Q: What does DFT (LDA) give for palmierite-type Ba3Nb2O8?
A: The computed band gap Eg is 4.42 eV.

Task: estimate the PET-OMat-S (machine-learned potential) result for CaYPS [R3m].
Answer: Hill shear modulus 44.61 GPa, E_VRH 109.1 GPa, C11 125.4 GPa, C12 35.92 GPa, C13 38.66 GPa and C33 114.6 GPa

Task: estimate the TPSS result for HfReSi [P-62m] (in the unit cell of TaReSi).
Answer: average DOS within approximately ±0.2 eV of the Fermi level 0.255 states/eV per atom

Task: estimate the PET-MAD-S 1.6 (machine-learned potential) result for HgGa4P4Te [R3m] (on the lattice of HgGa4P4Se) (remark: without LO-TO splitting).
Answer: maximum zone-center phonon frequency (no LO-TO splitting) 395 1/cm

Task: estimate the DFT-PBEsol result for LaFe2In2B [P4/mmm].
Answer: C33 185.0 GPa, C44 89.06 GPa, Poisson's ratio (Voigt–Reuss–Hill average) 0.223, longitudinal wave velocity of the polycrystalline aggregate 5.406 km/s, polycrystalline transverse sound velocity 3.227 km/s and θD^el 415.9 K

Task: estimate the rVV10 result for CrGa2S4 [P-3m1] ((0001)-plane biaxial strain: +1.5%).
Answer: lowest zone-centre optic mode frequency (negative when imaginary) 28.35 1/cm

Q: What does DFT (r2SCAN) give for Ca2HgGe [Fm-3m]?
A: The E_f is -0.67 eV per atom.

Q: What does DFT (r2SCAN) give for Co9NiIr2 [P-62m]?
A: The magnetization M is 1.49 μB per atom.

Q: What does DFT-PBEsol give for Al3NP2 [Imm2] (remark: doubtful: the gap is so narrow that the bands may be inverted)?
A: The electron effective mass is 0.34 mₑ.

Task: estimate the DFT (r2SCAN) result for La3C2 [P-3m1].
Answer: E_f -0.24 eV per atom

Q: What does hybrid DFT (HSE06) give for Li3Mg2BiO6 [C2/m]?
A: The E_f is -1.96 eV per atom.

Task: estimate the PET-MAD-S 1.6 (machine-learned potential) result for LaCu2Al [R-3m].
Answer: Hill shear modulus 34.74 GPa, E_VRH 92.05 GPa, C11 146.2 GPa, C12 58.20 GPa, C13 62.07 GPa and C33 130.7 GPa

Q: What does DFT-PBEsol give for Zr4TiMoN6 [P3m1]?
A: The volume is 11.0 Å³/atom.

Task: estimate the DFT (r2SCAN) result for KLiCu2Br4 [I222] (uniaxially strained by +1% along [010]) (remark: without LO-TO splitting).
Answer: maximum zone-center phonon frequency (no LO-TO splitting) 302 1/cm

Task: estimate the hybrid DFT (HSE06) result for LaPd4Pt [Cmmm].
Answer: average DOS within approximately ±0.2 eV of the Fermi level 0.501 states/eV per atom

Task: estimate the hybrid DFT (HSE06) result for Cu2CdGeS2Te2 [Fmm2] (remark: without LO-TO splitting).
Answer: maximum zone-center phonon frequency (no LO-TO splitting) 335 1/cm